First-principles data

RhCu7 (P2/m) by PET-OMat-S (machine-learned potential) => E_form 0.02 eV/atom
TeAsCl (P3m1) by DFT (LDA) => incompressibility 37 GPa
La3Cu2Ga2 (C2/m) by DFT-PBEsol => E_form -0.37 eV/atom
Mg2Hg4SSe5 (P3m1) by DFT (r2SCAN) => E_form -0.64 eV/atom
niobium metal (Nb) (Pm-3n) by hybrid DFT (HSE06) => density of states within about 0.2 eV of the Fermi energy 0.740 states/eV per atom
AgCuIn2S4 (I-42m), sheared by +2.25% between the [001] and [110] axes by DFT (r2SCAN) => calculated E_gap 0.33 eV
Zn3Hg5Se4Te4 (Cm), P1 order with 50% unlike pairs by DFT-PBEsol => calculated E_gap 0.00 eV
SnSiO3 (R3m) by DFT (r2SCAN) => E_form -1.89 eV/atom
WMo2NbO8 (P2/m), same cell size and shape as WMo2VO8 by DFT (LDA) => calculated E_gap 0.00 eV
magnesium cyanamide (MgCN2) (R-3m), (11-20) in-plane biaxial strain of -1% by DFT-PBEsol => harmonic mean of the directional hole effective masses 1.178 m_e, strain energy 2.129 meV/atom, mean in-plane stress σ_∥ (positive = tensile) -2.983 GPa
Lu3Sc3P2As3Sb (Cm) by hybrid DFT (HSE06) => E_form -1.56 eV/atom
NbMoSi2C4 (P3m1) by mBEEF => E_form 0.21 eV/atom
SrSnTi2O6 (R3), same cell size and shape as SrSnHf2O6 by hybrid DFT (HSE06) => calculated E_gap 2.87 eV
B2Al2NP3 (P3m1), uniaxial strain ε = -0.5% along [11-20] by r2SCAN+D3(BJ) => density of states within about 0.2 eV of the Fermi energy 0.050 states/eV per atom
PdNiIn2Bi (P3m1), +2.25% biaxial strain in the (10-10) plane by rSCAN => density of states within about 0.2 eV of the Fermi energy 0.462 states/eV per atom
antiperovskite Sc3InN (Pm-3m), +1.2% biaxial strain in the (111) plane by DFT-PBEsol => density of states within about 0.2 eV of the Fermi energy 0.476 states/eV per atom, strain energy 3.776 meV/atom, mean in-plane stress σ_∥ (positive = tensile) 2.999 GPa